Simulation summary

With HSE06 on r2SCAN+rVV10 geometries, we obtain for a freestanding HfO2 membrane with (010) faces and 6 cation layers, derived from the monoclinic P21/c polymorph (with 1 NH in place of 1 O per face in a 26 Å² surface unit cell) (remark: not checked against measurements; sensitive to the arrangement of H; the k-mesh can miss a band edge) a χ (bulk CBM, two-surface average) of 2.17 eV.